Calculated properties

| formula | space group | case | functional | remark | result |
|---|---|---|---|---|---|
| tetragonal Sc$_2$AgAl | P4/mmm | lattice fixed to that of Sc$_2$CuAl | r2SCAN | - | softest optical mode frequency at q = 0 (negative if unstable) 135.9 cm⁻¹ |
| cubic Pb$_2$AlNbO$_6$ | Fm$\bar{3}$m | shear strain of +2.4% between the [001] and [110] directions | PBEsol | - | softest optical mode frequency at q = 0 (negative if unstable) -35.95 cm⁻¹; mean electronic dielectric constant ε$_∞$ 6.875; mean long-wavelength refractive index 2.622 |
| orthorhombic ordered MgS$_{0.25}$Se$_{0.25}$Te$_{0.5}$ | Amm2 | - | r2SCAN | doubtful | hole effective mass (harmonic mean over directions) 0.557 m0 |
| rhombohedral CoPt | R$\bar{3}$m | - | PBEsol | - | softest optical mode frequency at q = 0 (negative if unstable) 57.28 cm⁻¹ |